First-principles data

Q: What does r2SCAN give for Ti2Se3 (space group Cc, No. 9)?
A: The Ti–Se nearest-neighbor distance is 2.48 Å.

Q: What does r²SCAN+U give for AgMo3O16P3 (space group P-1, No. 2)?
A: The P–O nearest-neighbor distance is 1.52 Å, the Mo–O nearest-neighbor distance is 1.67 Å and the Ag–O nearest-neighbor distance is 2.42 Å.

Q: What does r2SCAN give for WTaTi2 (space group Imma, No. 74)?
A: The Ta–W nearest-neighbor distance is 2.74 Å, the Ti–W nearest-neighbor distance is 2.77 Å and the Ti–Ta nearest-neighbor distance is 2.79 Å.

Task: estimate the r2SCAN result for YMg4Cu (space group Cmmm).
Answer: Mg–Cu nearest-neighbor distance 2.66 Å, Y–Cu nearest-neighbor distance 2.93 Å and shortest Mg–Mg distance 3.05 Å

Task: estimate the r²SCAN+U result for MoTiCa2O6 (space group P-1, No. 2).
Answer: Ti–O nearest-neighbor distance 1.94 Å, Mo–O nearest-neighbor distance 1.98 Å and Ca–O nearest-neighbor distance 2.34 Å

Q: What does r²SCAN+rVV10 give for RaK3Br4 (space group P6_3/mmc, No. 194)?
A: The K–Br nearest-neighbor distance is 3.26 Å and the Ra–Br nearest-neighbor distance is 3.52 Å.

Q: What does r²SCAN+U+rVV10 give for MnAmI6 (space group C2/m)?
A: The Mn–I nearest-neighbor distance is 2.89 Å and the Am–I nearest-neighbor distance is 3.03 Å.

Q: What does r2SCAN give for PdNiLaP2 (space group P4/nmm, No. 129)?
A: The Ni–P nearest-neighbor distance is 2.32 Å, the Pd–P nearest-neighbor distance is 2.52 Å and the La–P nearest-neighbor distance is 3.07 Å.